Calculated properties

Q: What does GGA-PBEsol give for a neutral Ga vacancy (site 2 of 2) in InGa4AlSb6 [Cm] (36-atom cell, from the pure elements) (remark: doubtful)?
A: The defect formation energy is 1.73 eV.

Q: What does SCAN+rVV10 give for a neutral V(Ta) center (5-fold site) in Ta2TiC2Si [#107] (30-atom host supercell, chemical potentials taken from the elemental phases) (remark: doubtful: it includes the strain energy of another functional's geometry)?
A: The defect formation energy is 7.50 eV.

Task: estimate the HSE06 result for a neutral V(Ca) center (3-fold site) in SrCa2Cu2 [#9] (30-atom host supercell, chemical potentials taken from the elemental phases) (remark: doubtful: it includes the strain energy of another functional's geometry).
Answer: defect formation energy 1.22 eV

Q: What does r2SCAN+rVV10 give for a neutral Ir(Ag) center in Ba2IrAgC [#123] (30-atom host supercell, chemical potentials taken from the elemental phases) (remark: doubtful: it includes the strain energy of another functional's geometry)?
A: The defect formation energy is 1.18 eV.

Q: What does r²SCAN give for a neutral Sc(Rh) center (4-fold site) in Sc2Rh5CuB2 [#127] (40-atom host supercell, chemical potentials taken from the elemental phases)?
A: The defect formation energy is 1.76 eV.

Task: estimate the r²SCAN result for a neutral Y vacancy in Y3PdAuAgIn3 [P3] (27-atom cell, from the pure elements) (remark: doubtful).
Answer: defect formation energy 3.10 eV

Task: estimate the r²SCAN result for a neutral Cu-on-B antisite in CuB2SnO6 [P-1] (30-atom cell, from the pure elements).
Answer: defect formation energy 7.09 eV

Task: estimate the GGA-PBEsol result for a neutral Zr(Pt) center in Zr2PtS6 [#164] (36-atom host supercell, chemical potentials taken from the elemental phases) (remark: doubtful: it includes the strain energy of another functional's geometry).
Answer: defect formation energy -2.79 eV